Computed values

Crystal, System, Method, Remark, Quadrupole coupling C_Q of ¹⁷O [MHz]
"In-Ga-Zn oxide (amorphous, 1:3:6 metal atomic ratio)", "O atom (bonded to 1 In and 3 Zn; 3.41 Å from the defect) at an O vacancy holding one H (charge +1; as H on metal; the missing O was bonded to 2 Ga and 2 Zn; nearest metals Ga at 1.9 Å, Zn at 2.1 Å, Zn at 2.5 Å, Ga at 3.0 Å and Zn at 3.1 Å)", LAK on r²SCAN geometries, "such values missed their lab check; a learned potential made the glass; the sign means little, as η is near 1", 2.47